First-principles data

When PtPd2Cu6 [C2/m] is calculated with PBEsol+DMFT, the largest lasting moment of a d shell in the paramagnet is 0.000 μB, the largest instantaneous moment of a d shell is 0.576 μB and the mass enhancement of the quasiparticles is 1.006.
We ran PBEsol+DMFT on MnI2 [C2/m] and found that its largest lasting moment of a d shell in the paramagnet is 4.876 μB and its largest instantaneous moment of a d shell is 4.888 μB.
When Ti2TaMoS8 [Pmm2] is calculated with PBEsol+DMFT, the largest lasting moment of a d shell in the paramagnet is 0.149 μB, the largest instantaneous moment of a d shell is 1.753 μB and the mass enhancement of the quasiparticles is 1.068.
We ran PBEsol+DMFT on V2TeSe6 [P-31m] and found that its largest lasting moment of a d shell in the paramagnet is 1.465 μB, its largest instantaneous moment of a d shell is 2.167 μB and its mass enhancement of the quasiparticles is 2.567.